Simulation summary

BaCdGeS4 (I-4, #82)
functional: r2SCAN meta-GGA
ρ_calc: 3.98 g/cc
E_compound − E_competing phases: 31 meV/atom
atomization energy per atom: 3.86 eV atom⁻¹
lab value: BaCdGeS4 (orthorhombic, Fdd2): density 3.96 g/cm³ (directly measured density)

BaGa2AsH2 (Cm, #8)
functional: r2SCAN meta-GGA
ρ_calc: 4.73 g/cc
E_compound − E_competing phases: 41 meV/atom
atomization energy per atom: 3.07 eV atom⁻¹

Li5Au8Sn3 (Pm-3m, #221)
functional: GGA-PBEsol
ρ_calc: 12.22 g/cc
electronic density of states at the Fermi level N(EF): 0.28 per eV per atom

CdGe5Te6 (P3m1, #156)
functional: r²SCAN+rVV10
ρ_calc: 6.08 g/cc
E_compound − E_competing phases: 57 meV/atom
atomization energy per atom: 3.14 eV atom⁻¹

InCrO3 (Pnma)
functional: r²SCAN+U
ρ_calc: 6.78 g/cc
E_compound − E_competing phases: 39 meV/atom

BaSr2Br5Cl (Amm2, #38)
functional: r2SCAN meta-GGA
ρ_calc: 4.51 g/cc
E_compound − E_competing phases: 19 meV/atom
atomization energy per atom: 4.03 eV atom⁻¹

Sn2Nb2O7 (I41, #80)
functional: r2SCAN meta-GGA
ρ_calc: 5.81 g/cc
E_compound − E_competing phases: 114 meV/atom
atomization energy per atom: 5.83 eV atom⁻¹

GaSi2N2 (P-3m1, #164)
functional: GGA-PBEsol
ρ_calc: 3.64 g/cc
electronic density of states at the Fermi level N(EF): 0.15 per eV per atom

CuTe2I (P21/c, #14)
functional: r²SCAN+rVV10
ρ_calc: 5.90 g/cc
E_compound − E_competing phases: -24 meV/atom
atomization energy per atom: 2.79 eV atom⁻¹

CdSb2Se4 (R-3m, #166)
functional: r²SCAN+rVV10
ρ_calc: 6.13 g/cc
E_compound − E_competing phases: 21 meV/atom
atomization energy per atom: 2.93 eV atom⁻¹

cubic perovskite RbMgF3 (Pm-3m)
functional: r²SCAN+rVV10
ρ_calc: 4.20 g/cc
E_compound − E_competing phases: -21 meV/atom
atomization energy per atom: 4.66 eV atom⁻¹

K2PdBr6 (Fm-3m)
functional: r²SCAN+rVV10
ρ_calc: 4.18 g/cc
atomization energy per atom: 2.79 eV atom⁻¹

RbCdSbTe3 (Cmc21, #36)
functional: r²SCAN+rVV10
ρ_calc: 5.55 g/cc
E_compound − E_competing phases: -6 meV/atom
atomization energy per atom: 2.67 eV atom⁻¹

In7Ga3Sn (I4mm, #107)
functional: r2SCAN meta-GGA
ρ_calc: 7.07 g/cc
atomization energy per atom: 2.53 eV atom⁻¹
electronic density of states at the Fermi level N(EF): 0.43 per eV per atom

CsTa2O5(OH) (Cc)
functional: r2SCAN meta-GGA
ρ_calc: 6.62 g/cc
E_compound − E_competing phases: -10 meV/atom
atomization energy per atom: 6.32 eV atom⁻¹

MgMnHf2N4 (I-4m2)
functional: r2SCAN meta-GGA
ρ_calc: 9.13 g/cc
atomization energy per atom: 6.11 eV atom⁻¹
electronic density of states at the Fermi level N(EF): 0.102 per eV per atom

WTe2I (Pmmn, #59)
functional: r²SCAN+rVV10
ρ_calc: 7.91 g/cc
E_compound − E_competing phases: 74 meV/atom
atomization energy per atom: 3.78 eV atom⁻¹
electronic density of states at the Fermi level N(EF): 0.36 per eV per atom

Na2POS2 (C2/m, #12)
functional: r²SCAN+rVV10
ρ_calc: 2.28 g/cc
E_compound − E_competing phases: 73 meV/atom
atomization energy per atom: 3.86 eV atom⁻¹

H5IO3 (Pna21, #33)
functional: r²SCAN+D4
ρ_calc: 2.32 g/cc
E_compound − E_competing phases: 44 meV/atom

AcBiSb2O8 (P2, #3)
functional: r2SCAN meta-GGA
ρ_calc: 7.79 g/cc
atomization energy per atom: 4.78 eV atom⁻¹

Sc2SiH2 (P-3m1, #164)
functional: r2SCAN meta-GGA
ρ_calc: 3.03 g/cc
E_compound − E_competing phases: 185 meV/atom
atomization energy per atom: 4.09 eV atom⁻¹
electronic density of states at the Fermi level N(EF): 0.31 per eV per atom

KPdTlAs2 (Cmcm, #63)
functional: r²SCAN+rVV10
ρ_calc: 6.29 g/cc
E_compound − E_competing phases: 45 meV/atom
atomization energy per atom: 3.14 eV atom⁻¹

SrIrP (P213, #198)
functional: r2SCAN meta-GGA
ρ_calc: 8.10 g/cc
E_compound − E_competing phases: -147 meV/atom
atomization energy per atom: 5.23 eV atom⁻¹
electronic density of states at the Fermi level N(EF): 0.21 per eV per atom

Pa2SnO6 (P-31m, #162)
functional: r²SCAN+rVV10
ρ_calc: 7.67 g/cc
atomization energy per atom: 6.92 eV atom⁻¹

CsCu3S2 (P-3m1, #164)
functional: r2SCAN meta-GGA
ρ_calc: 3.93 g/cc
E_compound − E_competing phases: -36 meV/atom
atomization energy per atom: 3.67 eV atom⁻¹

Sr7CaSi4S16 (P1, #1)
functional: r2SCAN meta-GGA
ρ_calc: 3.10 g/cc
E_compound − E_competing phases: 3 meV/atom
atomization energy per atom: 4.69 eV atom⁻¹

NbP5O15 (P1, #1)
functional: r2SCAN meta-GGA
ρ_calc: 2.80 g/cc
E_compound − E_competing phases: 48 meV/atom
atomization energy per atom: 5.41 eV atom⁻¹

kappa-Co3AlC (Pm-3m)
functional: r2SCAN meta-GGA
ρ_calc: 6.97 g/cc
E_compound − E_competing phases: 112 meV/atom
atomization energy per atom: 5.18 eV atom⁻¹
electronic density of states at the Fermi level N(EF): 0.35 per eV per atom

RbGeICl2 (Cm, #8)
functional: r²SCAN+rVV10
ρ_calc: 3.41 g/cc
E_compound − E_competing phases: 37 meV/atom
atomization energy per atom: 3.10 eV atom⁻¹

BaNH (I4mm, #107)
functional: r²SCAN+rVV10
ρ_calc: 4.92 g/cc
E_compound − E_competing phases: -82 meV/atom
atomization energy per atom: 3.91 eV atom⁻¹

Sr2Zn2Br (P63/mmc, #194)
functional: r²SCAN+rVV10
ρ_calc: 4.46 g/cc
atomization energy per atom: 2.65 eV atom⁻¹

LiNi2MnO4 (Cmmm, #65)
functional: r²SCAN+U
ρ_calc: 5.54 g/cc
E_compound − E_competing phases: 29 meV/atom